Computed values

As2Te3 in #5
functional: r2SCAN+rVV10
density: 5.59 g/cm³
energy relative to competing phases: 43 meV atom⁻¹
cohesive energy per atom: 2.69 eV/atom
experiment: As2Te3 (C2/m): cohesive energy 2.64 eV per atom (heats of formation); As2Te3 (monoclinic, C2/m): density 6 g/cm³ (single crystal, 293 K)

magnesium telluride (MgTe) in #216, (110) slab
functional: r2SCAN
specific surface energy: 0.4 J/m^2

Ti4Mo5Al23 intermetallic in #123
functional: r2SCAN
compression modulus: 136 GPa

scandium bismuth antimonide (Sc5BiSb4) in #87
functional: r2SCAN+rVV10
density: 6.00 g/cm³
energy relative to competing phases: 4 meV atom⁻¹
cohesive energy per atom: 4.55 eV/atom
total DOS at the Fermi energy: 0.15 per eV per atom

Zr2VAl3 intermetallic in #166, (02-21) slab
functional: PBEsol
work function: 3.9 eV

(001)-oriented Ca2Hf3ZrC4O2 surface in #51, slab: large
functional: r2SCAN
r2SCAN-calculated adsorption energy E_ads for CO: -0.28 eV

Hf2Zr2NbC4N in #12
functional: r2SCAN
compression modulus: 260 GPa

TiCo6Ge6 in P6/mmm
functional: the RPA on the rivals' mixture (on r2SCAN's orbitals)
RPA energy relative to competing phases: -21 meV atom⁻¹

K6Tl3Hg10VS20 in #5
functional: HSE06
calculated electronic band gap: 1.5 eV

magnesium zinc oxide (MgZn3O4) in #115
functional: HSE06
formation energy: -1.8 eV/atom

In4TiSe4S4 in #160
functional: r2SCAN+rVV10
density: 5.15 g/cm³
energy relative to competing phases: 48 meV atom⁻¹
cohesive energy per atom: 3.82 eV/atom

BaAs2O6 in #162
functional: r2SCAN
calculated direct gap Eg^dir: 4.60 eV

In3AsSe3 in #8
functional: HSEsol
net spin moment: 0.0 μB/atom

Cs2PtIn4 in I4/mmm
functional: r2SCAN+rVV10, with faces that a learned potential relaxed and DFT didn't
5 nm particle formation energy from slabs optimized with a machine learning potential rather than DFT: -0.144 eV/atom

LiGdAg7Hg16Ga7S32 in #111
functional: r2SCAN
density: 6.10 g/cm³
energy relative to competing phases: 50 meV atom⁻¹
cohesive energy per atom: 2.78 eV/atom

LiAlN in P-3m1
functional: HSE06
calculated direct gap Eg^dir: 1.79 eV

K2InCr2HfS8 in C2/m, (001) surface, slab: large
functional: r2SCAN
DFT-r2SCAN adsorption energy of atomic hydrogen: -0.47 eV
r2SCAN-calculated adsorption energy E_ads for OH: 0.46 eV
r²SCAN adsorption energy difference ΔE_H − ΔE_OH: -0.92 eV

YMg2Ni intermetallic in #63
functional: r2SCAN
net spin moment: 0.0 μB/atom

iron cobalt silicide (FeCo7Si16) in #225
functional: r2SCAN
average volume per atom: 13 Å³/atom

(001)-oriented KTi4O4N2 surface in #11, slab: large
functional: BEEF-vdW, on RPBE's structures
CO adsorption energy (BEEF-vdW): -0.33 eV

Zn2SeS in #115
functional: HSE06
calculated direct gap Eg^dir: 2.68 eV
bandgap calculated with spin–orbit coupling (SOC): 2.58 eV
density: 4.67 g/cm³
energy relative to competing phases: 11 meV atom⁻¹

cesium tantalum antimonide (CsTaSb2) in #122
functional: HSE06+D3
net spin moment: 0.0 μB/atom

RbPbCl3 in Pnma, ion: Cl, by: vacancy, directions: 3
functional: PBEsol (on a learned potential's structures, which DFT didn't relax again where its forces were small, with any size correction from that potential's own relaxations)
Em (Cl vacancy, 3D): 0.25 eV

magnesium titanium oxide (MgTi2O3) in #166
functional: r2SCAN
shear elastic modulus: 175 GPa
E: 416 GPa

hafnium tungsten carbide (Hf3WC4) in #221
functional: r2SCAN
net spin moment: 0.0 μB/atom

Fe5Si2B in #140
functional: r2SCAN
calculated electronic band gap: 0.0 eV

Hf9GeTe17 in #156
functional: r2SCAN
average volume per atom: 32 Å³/atom

BiAlTeO6 in P312
functional: evGW0
calculated electronic band gap: 4.8 eV

Ac2SnO in P3121
functional: r2SCAN
average volume per atom: 34 Å³/atom

Cs2Ba3Mo3Re2O20 in I-4
functional: r2SCAN
shear elastic modulus: 12 GPa
E: 31 GPa

hafnium titanium nitride (HfTi5N5) in #12, (010) slab
functional: r2SCAN
specific surface energy: 1.6 J/m^2

Ba3Sr6Mg6Cu6As4P8 in #12
functional: DD-r2SCANH with spin-orbit coupling
calculated electronic band gap: 1.2 eV